First-principles data

[r2SCAN+SOC] K2Ba3Cu2Sb2S10 (#12) (remark: The undoped crystal's own electrons and holes change the coefficient by 10 μV/K or more up to 10¹⁸ per cm³ at 900 K, and the second set's often at heavier doping and lower temperature too. Those values hang on the gap, and on giving electrons and holes the same relaxation time. r2SCAN usually makes a gap too narrow. HSE06 gives these bands a gap of 2.23 eV): Seebeck coefficient S of the undoped material in its most conductive direction at 900 K = -314 μV/K, thermopower S at 900 K (undoped, direction of second-highest electrical conductivity) = -626 μV/K, zero-doping Seebeck coefficient at 900 K in the third most conductive principal direction = -304 μV/K
[r²SCAN] Sc4O (#64): phonon cutoff frequency = 377 cm⁻¹, average phonon wavenumber = 219 cm⁻¹, Debye temperature from the first moment of the phonon density of states = 420 K, widest phononic band gap = 0 cm⁻¹, vibrational energy at 0 K = 40.7 meV atom⁻¹, specific heat at constant volume at 298 K = 0.575 J g⁻¹ K⁻¹